monoclinic SnCSi (Cm, monoclinic) was studied in PET-OMAD-S (machine-learned potential), where its volume equals 16.6 A^3/atom.